First-principles data

* an isolated pair of neutral O and As atoms, lowest electronic state found, spin-unrestricted: scalar-relativistic Hartree-Fock (remark: unlike r2SCAN's) twice the total spin projection (2S_z) at 0.25 Å 3, twice the total spin projection (2S_z) at 0.6 Å 3
* fluorinated rutile TiO2(110), with 5.2 terminal F and 5.2 bridging F per nm², etch step *TiF2 + HF(g) → *TiF2-F + H (on 1 O) (HF splitting its H-F bond), at a site where one Ti atom starts bonded to O at 1.86, O at 1.90, O at 1.90, O at 2.02, F at 1.97, F at 1.97 Å, 1.15 nm² cell: HSE06-D3(BJ)//r2SCAN+rVV10 (remark: not checked against measurements; other bonds change too; sensitive to the slab's thickness; the surface is metastable, as it has a lower form) net energy change ΔE from infinitely separated reactants to the lowest-energy product structure found for the same dissociation (whether or not bonded as in the equation) -0.82 eV
* CH2C(C)NH2 adsorbed on Mo/N-terminated β-Mo2N(001): rev-vdW-DF2 (remark: the program warned about an electronic state) shortest C–Mo bond length between adsorbate and surface 2.06 Å, shortest N–Mo bond length between adsorbate and surface 2.24 Å, longest carbon-carbon bond length in the adsorbate 1.43 Å, carbon–hydrogen bond length in the adsorbate 1.09 Å, carbon–nitrogen bond length in the adsorbate 1.46 Å, nitrogen–hydrogen bond length in the adsorbate 1.02 Å
* gas-phase reaction LuCl3 → LuCl2 + Cl: r2SCAN-D4//PBE0-D3(BJ) (remark: not checked against measurements) bond dissociation enthalpy at 298 K 508.3 kJ mol⁻¹
* densified non-crystalline SiO2, one N2 molecule, at one cell's bottleneck, in a ring of 7 Si and 7 O atoms, centred 1.93 Å from the nearest atom of the undisturbed glass, closest contact N to O 2.45 Å: transition-state theory on r2SCAN+rVV10 (remark: not checked against measurements; the glass is a bond-switching model; uncertain by an order of magnitude or more; a real film may be far more permeable) log₁₀[P/(mol m⁻¹ s⁻¹ Pa⁻¹)] (that cell, dilute gas, 25 °C) -50.9, log₁₀[P/(mol m⁻¹ s⁻¹ Pa⁻¹)] (that cell, dilute gas, 200 °C) -37.8, log₁₀[P/(mol m⁻¹ s⁻¹ Pa⁻¹)] (that cell, dilute gas, 400 °C) -31.1, log₁₀[P/(mol m⁻¹ s⁻¹ Pa⁻¹)] (that cell, dilute gas, 900 °C) -24.3
* oxygen interstitial defect in a-In-Ga-O, In/Ga = 2/1, mean over sites, Fermi level at the conduction band minimum, against ½O2: DD-PBE0 (remark: a learned potential made the glass; not checked against measurements, and a related check on crystals missed) formation energy at charge 0 0.99 eV, formation energy at charge -2 -1.23 eV
* gas-phase reaction [Sr(NMe2)2]2 → 2 Sr(NMe2)2: a collision-limit estimate on ωB97M-V//PBE0-D3(BJ) (remark: not checked against measurements) log10 of the upper limit to the high-pressure-limit rate constant (s⁻¹) at 200 °C -10.1, log10 of the upper limit to the high-pressure-limit rate constant (s⁻¹) at 300 °C -5.1, log10 of the upper limit to the high-pressure-limit rate constant (s⁻¹) at 400 °C -1.6
* amorphous In-Ga-Zn oxide (In:Ga:Zn = 1:3:2), Ga atom (bonded to 4 O; 2.22 Å from the defect) at interstitial H (charge -1; as H on metal; nearest metals Zn at 1.6 Å, Ga at 2.2 Å, Zn at 2.7 Å, Ga at 2.9 Å and In at 3.0 Å): LAK on r2SCAN geometries (remark: such values missed their lab check; a learned potential made the glass; usually not the lowest form at this charge) ⁷¹Ga C_Q -15.3 MHz
* amorphous InGaZnO4 with a low mass density of 5.53 g cm⁻³, Zn atom (neighbours O at 1.92, 1.99, 2.02 and 2.09 Å; nearest metal Ga at 2.84 Å), defect-free, quenched sample 3: r2SCAN (remark: not checked against measurements; a learned potential made the glass) initial-state chemical shift of the Zn 1s binding energy from its mean in the defect-free film -0.04 eV
* reaction CH2CH(CH)O* + O* → CHCH(CH)O* + OH* on the Ir(211) surface: RPBE//rev-vdW-DF2 activation energy relative to the separately adsorbed reactants 1.68 eV
* gas-phase dissociative electron attachment e⁻ + GaMe2(acac) → GaMe2⁻ + acac, acac: acetylacetonato: B2GP-PLYP-D3(BJ)//ωB97X-D3(BJ) (remark: not checked against measurements) 0 K thermochemical threshold energy 3.93 eV
* gaseous [Sr(NH2)2]2: PBE0-D3(BJ) shortest Sr-N bond length (center to ligand) 2.347 Å, longest Sr–N distance from central atom to ligand 2.669 Å, IAO atomic charge at the Sr center 1.78 e, Bader charge of the central Sr atom 1.60 e, separation of the two central atoms 3.336 Å
* H interstitial in amorphous In-Ga-Zn-O (In:Ga:Zn = 1:4:1), 174-atom sample no. 2: DD-PBE0 + transition-state theory with r2SCAN prefactors (remark: a learned potential made the glass; the activation energy is too high, to judge by measurements) lg(D / cm² s⁻¹) at 100 °C for q = +1 -20.4, lg(D / cm² s⁻¹) at 200 °C for q = +1 -16.5, lg(D / cm² s⁻¹) at 300 °C for q = +1 -13.9, lg(D / cm² s⁻¹) at 400 °C for q = +1 -12.1
* gaseous HfCl3(OH), name: trichloro(hydroxo)hafnium: ωB97X-D3(BJ) r(Hf-Cl) (center to ligand) 2.334 Å, Hf–O interatomic distance 1.886 Å, angle Cl-Hf-Cl 110 °, ∠Cl–Hf–O 109 °
* clean (0001)-oriented α-Al2O3 surface, Cl atom (in Cl3Hf; bonded to Hf) of the adsorbed product of the step HfCl4 → HfCl3* + Cl*, coverage 0.73 per nm²: r2SCAN+rVV10 (remark: the product may have lower forms) d(Cl–Hf) 2.32 Å, height along the surface normal, measured from the adsorbate-free slab's topmost heavy atom 3.2 Å
* Me-amd/RhAl(110) (Al/Rh-terminated), 1.01 nm² cell, Me-amd: N,N'-dimethylacetamidinate: r2SCAN+rVV10//rev-vdW-DF2 (remark: not checked against measurements; a forced packing, past saturation) ΔE_f per adsorbate at θ = 4.9 nm⁻² (ref. CH4(g), NH3(g), H2(g)) 4.91 eV